InYAl2N4 (space group P-42m), +1% biaxial strain in the (110) plane by DFT (PBE) -> mean electron mass 0.21 m_e
ordered Si0.75Ge0.25O2 (space group No. 47), +1.5% uniaxial strain along [100], other dimensions held by GLLB-SC -> mean electron mass 0.46 m_e
CdSn3O4 (space group P4mm), on the lattice of MgSn3O4 by rev-vdW-DF2 (remark: doubtful: the gap is so narrow that the bands may be inverted) -> mean electron mass 0.84 m_e
ordered InTe0.125S0.125Se0.75 (space group No. 8) by PBE+D3(BJ) -> mean electron mass 0.07 m_e
BaO6Sc2Zr (space group No. 123) by DFT (PBEsol) -> mean electron mass 0.75 m_e
SrPbZr2O6 (space group Pmm2), -0.8% biaxial strain in the (010) plane by DFT-LDA (remark: doubtful) -> mean electron mass 1.28 m_e
C2SiTi (space group No. 186) by DFT (PBE) -> mean electron mass 0.69 m_e
Al2LuO6Y (space group No. 123), on the lattice of LaYAl2O6 by DFT (PBEsol) -> mean electron mass 0.46 m_e
MgCd2Hg3S6 (space group P3m1) by DFT (r2SCAN) -> mean electron mass 0.09 m_e
YGaAlN3 (space group P3m1), on the lattice of ScGaAlN3 by DFT-LDA -> mean electron mass 0.26 m_e
Mg2O4S (space group No. 13) by DFT (PBEsol) (remark: doubtful) -> mean electron mass 0.39 m_e
BiGe2SbTe5 (space group No. 156) by rev-vdW-DF2 -> mean electron mass 0.11 m_e
InGaS2Te (space group Imm2) by DFT (PBEsol) -> mean electron mass 0.21 m_e
Al3AsP2 (space group No. 156) by optB88-vdW -> mean electron mass 0.33 m_e
AgO4I (space group I-42m) by r2SCAN+rVV10 -> mean electron mass 0.37 m_e
BiCl6Cs2Tl (space group No. 225) by DFT (PBEsol) -> mean electron mass 0.27 m_e
lithium tellurite (Li2TeO3) (space group No. 9), +1% biaxial strain in the (100) plane, other dimensions held by mBJ -> mean electron mass 1.35 m_e
Al2GaN2P (space group No. 4), +2% uniaxial strain along [100] by PBEsol+D3 -> mean electron mass 0.40 m_e
ordered Sn0.5Ge0.5Se0.25Te0.75 (space group No. 8) by DFT (PBE) (remark: doubtful: the gap is so narrow that the bands may be inverted) -> mean electron mass 0.32 m_e
RbBSe3 (space group P21/c), -0.8% biaxial strain in the (100) plane by r2SCAN+D3(BJ) -> mean electron mass 1.02 m_e
LaYSc2O6 (space group P-3m1), +3% biaxial strain in the (10-10) plane by mBJ -> mean electron mass 1.18 m_e
Al2O6PbZr (space group No. 155) by DFT (r2SCAN) -> mean electron mass 1.34 m_e
CdO2Pb (space group No. 99) by DFT-LDA (remark: doubtful) -> mean electron mass 0.72 m_e
InAlSb2 (space group P-4m2), -1% biaxial strain in the (110) plane by revPBE -> mean electron mass 0.05 m_e
CdPb3SSe3 (space group No. 160), +2% biaxial strain in the (0001) plane, other dimensions held by DFT (PBEsol) -> mean electron mass 0.13 m_e
O7ScSi2Y (space group No. 15), C2 order with 33% unlike pairs by DFT (PBE) -> mean electron mass 3.01 m_e
Al3In2N7Sc2 (space group No. 160) by DFT (PBEsol) -> mean electron mass 0.52 m_e
ordered Sn1.5Ge0.5SiN4 (space group No. 6), +3% biaxial strain in the (001) plane by DFT (PBE) -> mean electron mass 0.23 m_e
InB3N4 (space group P-43m) by rSCAN -> mean electron mass 0.82 m_e
ordered Cd0.5Zn0.5Hf2O5 (space group No. 38) by DFT (r2SCAN) -> mean electron mass 0.50 m_e
α-quartz silica (space group No. 154), -0.5% biaxial strain in the (0001) plane by LAK -> mean electron mass 0.48 m_e; vs measured: SiO2 (amorphous): electron mass = 0.5 m_e (film, tunnelling effective mass, thermally grown thin oxide, Fowler-Nordheim tunnelling)
AlInO6ScY (space group No. 146) by DFT (PBE) -> mean electron mass 0.46 m_e